Computed values

* Ga2MgTe3Se in P1, no. 1: r²SCAN+rVV10 calculated direct band gap 2.07 eV, calculated band gap including spin-orbit coupling 1.70 eV
* lanthanum copper iron oxide La2CuFeO6 in R-3, no. 148, at 300 K: r²SCAN+U phonon frequency at 50% of cumulative κ_lat (grain size 100 nm) 142 cm-1, phonon frequency at 90% of cumulative κ_lat (grain size 100 nm) 464 cm-1
* CsV3O12Se2 in P63, no. 173: DFT (r2SCAN) mean Cs on-site force constant 30 N/m, mean V on-site force constant 593 N/m, mean Se on-site force constant 522 N/m, mean O on-site force constant 250 N/m
* Cd2ZnTe2Se in Cmc21, at 300 K: r²SCAN+rVV10 frequency below which phonons contribute 50% of κ_L 24 cm-1, frequency below which phonons contribute 90% of κ_L 70 cm-1
* BeSnP2 in I-42d: DFT (r2SCAN) vibrational Helmholtz free energy at 50 K 57 meV per atom, vibrational Helmholtz free energy at 100 K 55 meV per atom, vibrational Helmholtz free energy at 200 K 44 meV per atom, vibrational Helmholtz free energy at 298 K 24 meV per atom, vibrational Helmholtz free energy at 600 K -72 meV per atom, vibrational Helmholtz free energy at 1000 K -257 meV per atom
* cubic tantalum carbide: DFT (r2SCAN) (1/ρ)(dρ/dT) at 300 K 0.39 % per K, electrical resistivity at 77 K 3.2 μΩ-cm, electrical resistivity ρ at 300 K of a 8 nm wire oriented along the most favourable of the three axes 24 μΩ-cm, electronic mean free path λ at T = 300 K weighted by contribution to the current 3.7 nm, Drude relaxation time at 300 K 3.6 fs, Wiedemann–Franz electronic thermal conductivity at 300 K 38 W m⁻¹ K⁻¹
* magnesium cadmium zinc telluride MgCdZn2Te4 in I-42m, no. 121, at 300 K: r²SCAN+rVV10 100 × F_cubic/F_harmonic at classical thermal displacements 23, four-phonon scattering as a percentage of all scattering of heat-carrying phonons 20, percentage contribution of tunneling to thermal conductivity 1
* BaCu4TiO17P4 in P4212, no. 90: r²SCAN and HSE06 highest polar LO phonon frequency 1189 cm-1